DFT results

ZrSi2N4 in Pm (on the lattice of GeSi2N4) was studied in WC, where its calculated smallest direct gap equals 1.415 eV. Within GW (G0W0@LDA), WMoS<sub>3</sub>Se in P3m1 (pressure: 2 GPa) (remark: doubtful) is found to have a calculated smallest direct gap of 2.096 eV. Mg<sub>2</sub>AsCl in R3m (+1.5% uniaxial strain parallel to [0001]) was studied in HSEsol, where its calculated smallest direct gap equals 0.536 eV. GeSi<sub>5</sub> in Pm (shear strain of +2.4% between the [010] and [001] directions) was studied in HSE06@PBE, where its calculated smallest direct gap equals 1.131 eV. Within LDA (VWN), ZrCl<sub>4</sub> in P2/c is found to have a calculated smallest direct gap of 3.468 eV. Within PBE+D3(BJ), CuPt-ordered InGaP2 in R3m (+3% biaxial strain in the (0001) plane) is found to have a calculated smallest direct gap of 0.494 eV. As measured, unstrained InGaP2 (R3m) has a band gap of 1.8 eV (spontaneously ordered sample, approximate value). CdZnS<sub>2</sub> in R3m (under biaxial strain of -1.5% in the (10-10) plane) was studied in GGA-PBEsol, where its calculated smallest direct gap equals 1.269 eV. Within GGA-PBE, YScTa<sub>2</sub>O<sub>8</sub> in C2 (under biaxial strain of +1.5% in the (001) plane) is found to have a calculated smallest direct gap of 3.919 eV. Within GGA-PBEsol, a sheet of MoSe2 is found to have a calculated smallest direct gap of 1.582 eV. CaZnO<sub>2</sub> in P-6m2 was studied in GGA-PBEsol, where its calculated smallest direct gap equals 1.051 eV. Within PBE0@PBE, Sn<sub>3</sub>GeO<sub>8</sub> in Pmmm is found to have a calculated smallest direct gap of 3.304 eV. Within r²SCAN, ScInN<sub>2</sub> in R-3m (under biaxial strain of -1% in the (0001) plane) is found to have a calculated smallest direct gap of 2.888 eV. Cd<sub>2</sub>SeTe in P3m1 was studied in GGA-PBEsol, where its calculated smallest direct gap equals 0.151 eV. Ge<sub>3</sub>Si<sub>7</sub> in Cm (shear strain of +3% between the [001] and [010] directions) was studied in PBE0@PBE, where its calculated smallest direct gap equals 2.068 eV. Within PBE+rVV10L, stannite CuZn<sub>2</sub>GaS<sub>4</sub> (-1% uniaxial strain parallel to [001]) is found to have a calculated smallest direct gap of 1.344 eV. Na<sub>3</sub>AuI<sub>4</sub> in R-3m was studied in GGA-PBE, where its calculated smallest direct gap equals 1.435 eV. Within GGA-PBEsol, MgGeSb<sub>2</sub> in Pna2<sub>1</sub> (+1% (001) biaxial strain, out-of-plane dimension fixed) is found to have a calculated smallest direct gap of 0.303 eV. Within GGA-PBE, a nanosheet of SnHgSeTe is found to have a calculated smallest direct gap of 1.295 eV. Within GGA-PBE, cubic KBH<sub>4</sub> in F-43m (-2% uniaxial strain parallel to [110]) is found to have a calculated smallest direct gap of 6.349 eV. SnC in P6<sub>3</sub>mc was studied in PBE0@PBE, where its calculated smallest direct gap equals 2.296 eV. Ba<sub>2</sub>STe in R-3m (under biaxial strain of +1.5% in the (0001) plane) was studied in GW (G0W0@PBE), where its calculated smallest direct gap equals 3.188 eV. CaZrO<sub>3</sub> in R-3 was studied in r²SCAN, where its calculated smallest direct gap equals 5.361 eV. Within HSEsol, ScN in P6<sub>3</sub>/mmc (initialized in the NiAs-type phase) is found to have a calculated smallest direct gap of 0.994 eV. As measured, ScN (rock-salt, Fm-3m) has a smallest direct gap of 2.1 eV. Ba2CdGe2O7 in P-421m was studied in PBE0@PBE, where its calculated smallest direct gap equals 5.493 eV.